DFT results

Crystal; Symmetry; Case; experimental value; Theory; Remark; Result
indium(III) sulfide(11-20) surface; R-3c; 13.1 Å thick film; -; HSE06; -; "mean distance to the nearest neighbour 2.523 Å; distance between the film's outermost nuclei 12.82 Å; shortest distance between two atoms 2.440 Å"
wurtzite indium nitride(10-10) surface; -; 12.3 Å thick film; InN (P63mc): electron affinity = 5.7 eV; r²SCAN; -; electron affinity 4.87 eV
Ba2Ga7Sn intermetallic; P-4m2; neutral interstitial Ga, vs. pure elements, 30 atoms/cell; -; r²SCAN; doubtful: two programs disagree under PBEsol; defect formation energy 1.98 eV
Zn2Y3InGe2N8; C2; -; -; TPSSh; -; "onset of strong absorption (10 per μm) 3.343 eV; reflectance at 589 nm 20.66 %; refractive index at 589 nm 2.667; extinction coefficient at 589 nm 0.003; refractive index at 193 nm 2.175; extinction coefficient at 193 nm 1.612"